Calculated properties

formula  space group  system  method  remark  result
ilmenite ZnSnO₃  -  -3% uniaxial strain along [0001], other dimensions held  TASK  -  electron effective mass 0.27 electron masses
In₅Zn  Pmma, No. 51  -  optPBE-vdW  -  theoretical band gap 0.00 eV
Heusler MnFe₂Si  -  -  MACE-MPA-0 (machine-learned potential)  -  shear modulus (Hill average) 112.9 GPa; Young's modulus (Hill average) 282.6 GPa; elastic constant C11 287.6 GPa; elastic constant C12 140.9 GPa; elastic constant C44 150.6 GPa; Poisson's ratio (Hill average) 0.252
Cs₂SeCl₂Br₄  I4/mmm, No. 139  -  DFT-HSE06  -  theoretical smallest direct gap 3.157 eV
Ti₃Pt₃GeSi₂  Imm2, No. 44  -  DFT-r2SCAN  -  formation energy -1.04 eV per atom
Zn₃HgS₃Se  Amm2, No. 38  -  DFT-r2SCAN  -  formation energy -0.74 eV per atom
XeF2  I4/mmm  -  B1WC  -  theoretical band gap 4.61 eV
VCu₅  Cmmm, No. 65  -  OFR2  -  theoretical band gap 0.00 eV
La₄Ni₆Au₂SiGe₇  I-42m, No. 121  -  DFT-PBEsol  -  lowest optical phonon at the zone centre (negative if imaginary) 62.17 cm⁻¹
AgNi₂IO₆  R3, No. 146  +2% biaxial strain in the (0001) plane, other dimensions held  DFT-HSE06  not the ground state  largest spin moment on one atom 1.785 μB; energy relative to the unstrained cell 9.305 meV/atom; mean in-plane stress, positive in tension 6.133 GPa
ZnSc₄As₄S  R3m, No. 160  -  EV93  -  hole mass (harmonic mean over directions) 2.400 m_e
BaLaPt₄  F-43m, No. 216  -  DFT-HSE06  -  density of states within about 0.2 eV of the Fermi level 0.488 states/eV per atom